Calculated properties

According to r²SCAN+rVV10, Ba2VS4 (space group P21/m, No. 11) (remark: the magnetic order is undecided) has a net magnetic moment of 0.14 μB/atom.

According to DFT-r2SCAN, LiSiB (space group F-43m) has a net magnetic moment of 0.00 μB/atom.

At the r²SCAN+DMFT at 600 K with a fixed double counting level, Fe4AlGe (space group C2/m, No. 12) shows a daylight transmittance of a metal's 10 nm film by DMFT of 26 %, a paramagnet's gap in DMFT's optics of 0.0 eV, a weight of the conductivity under 0.5 eV by DMFT, as a share of the bands' of 63 %, an absorption coefficient at 5000 nm by DMFT of 30.4 per μm, a reflectance at 5000 nm by DMFT of 85 % and a solar absorptance of a flat surface by DMFT of 41.3 %.

According to DFT-HSE06, IrSb2 (space group P21/c, No. 14) has a net magnetic moment of 0.00 μB/atom.

At the DFT-r2SCAN level, the (001) surface of MnFeB (space group C2/m) shows a work function of 3.87 eV.

At the DFT-HSE06 level, Sc2In4O9 (space group P-3c1, No. 165) shows a formation energy of -2.29 eV/atom.

At the DFT-r2SCAN level, the Ca4Nb25O40(100) surface (space group P2/m, No. 10) (remark: perhaps lowered by a distortion) shows a surface energy of 0.87 J/m2.

According to r²SCAN+D4, AuSbSe (space group Pca21, No. 29) has a shear modulus of 15 GPa and a Young's modulus of 40 GPa.

According to DFT-HSE06, HgGaSbTe (space group R3m, No. 160) has a lattice thermal conductivity in its best direction at 300 K by the Boltzmann equation in HSE06 of 3.10 W/(m K) and a rise in the lattice thermal conductivity in HSE06 at 300 K with one isotope of each element of 0.92 %.

At the vdW-DF3-opt2 level, Cd2SiTe4 (space group I-42m) shows a density of 5.34 g/cm³ and an energy above competing phases of 17 meV/atom.

At the phonons alone in r²SCAN, at 300 K level, Ca2Pd2In (space group C2/c, No. 15) shows a mean free path of electrons at 300 K in r2SCAN of 17.9 nm.

At the DFT-r2SCAN level, the Sc3InO2(001) surface (space group Pmmn, No. 59) shows a surface energy of 1.06 J/m2.